HSE predicts that a (010) slab of Sr2FeNbO6 in P21/c (film thickness 5.6 Å) (remark: not the ground state) has a mean NN distance of 1.978 angstrom, a film thickness (nucleus to nucleus) of 4.738 angstrom and a closest atom–atom distance of 1.800 angstrom. HSE predicts that a neutral Cu-on-Pd antisite (13-fold site) in Pd6Cu2Ge in P-62m (27-atom cell) has a N(E) within ~0.4 eV of EF of 0.302 states/eV per atom.